Simulation summary

r2SCAN+rVV10 run on a free-standing (101) film of 5 cation layers cut from tetragonal (P42/nmc) HfO2, indexed on a 3.6 × 3.6 × 5.2 Å cell, at -1.5% biaxial strain, bare (remark: not checked against measurements) finished: in-plane stress along the 7.02 Å cell edge in the bulk crystal at the same strain (tensile positive) = -3.64 GPa, in-plane normal stress of the equally strained bulk transverse to the 7.02 Å lattice vector (positive in tension) = -1.50 GPa, absolute value of the bulk shear stress τxy at the film's strain (x along the 7.02 Å lattice vector, z along the film normal) = 0.00 GPa, surface stress along the 7.02 Å cell edge (tensile positive) = 5.30 N/m, surface stress in the in-plane direction orthogonal to the 7.02 Å edge of the surface cell (positive values tensile) = 4.39 N/m, absolute shear surface stress along the 7.02 Å lattice vector = 0.02 N/m